We ran r²SCAN+rVV10 with HSE06 band edges on Pnma IrGe(001) on Cm InGa3N4(010) [wurtzite (11-20)] (remark: this method failed a lab check: a barrier's change between two metals on one substrate) and found that its n-SBH is 0.64 eV and its p-SBH is 1.55 eV.

We ran r²SCAN+rVV10 with HSE06 band edges on Mg2Sn (111) (Fm-3m) with a NiAl (110) (Pm-3m) overlayer (remark: this method failed a lab check: a barrier's change between two metals on one substrate) and found that its n-SBH is -0.13 eV and its p-SBH is 0.17 eV.

We ran r²SCAN+rVV10 with HSE06 band edges on Ag2O3 (110) (Fdd2) with a CoPt (100) (P4/mmm) overlayer (remark: this method failed a lab check: a barrier's change between two metals on one substrate) and found that its n-SBH is 0.27 eV and its p-SBH is 1.43 eV.

When Ba5Sb4 (100) (Cmce) with a LaRh (010) (Cmcm) overlayer is calculated with r²SCAN+rVV10 with HSE06 band edges (remark: this method failed a lab check: a barrier's change between two metals on one substrate), the n-SBH is 0.43 eV and the p-SBH is 0.28 eV.

When Pmmn TaNi3(100) on C2/m ZnV2O6(001) is calculated with r²SCAN+rVV10 with HSE06 band edges (remark: this method failed a lab check: a barrier's change between two metals on one substrate), the n-SBH is 0.55 eV and the p-SBH is 3.03 eV.

We ran r²SCAN with HSE06 band edges on NbRh on CdZnTe2(110) (remark: this method failed its lab check) and found that its n-SBH is 0.72 eV and its p-SBH is 0.75 eV.

We ran r²SCAN with HSE06 band edges on the GaAs (100)–Fe interface (remark: this method failed a lab check: a barrier's change between two contacts on one III–V crystal; this method failed a lab check: a barrier's change between two nitrides or other such compounds on Si or Ge) and found that its n-SBH is 0.58 eV and its p-SBH is 0.65 eV. When Fe on GaAs is measured, the Schottky barrier for electrons is 0.81 eV (single crystal, (100) face, n-type, capacitance-voltage) and the Schottky barrier for holes is 0.6 eV (p-type, I-V).

We ran r²SCAN with HSE06 band edges on the GaN (000-1)–Rh2Ge interface (remark: this method failed its lab check) and found that its n-SBH is 1.52 eV and its p-SBH is 1.63 eV.